Simulation summary

BaPbTi2O6 (Fm-3m) was studied in PBE, where its calculated direct gap E$_g$,dir equals 1.822 eV.
Sc$_2$O$_3$ (P$\bar{3}$m1) was studied in r2SCAN, where its calculated direct gap E$_g$,dir equals 4.422 eV. When Sc2O3 (bixbyite, Ia-3) is measured, the band gap is 6.3 eV.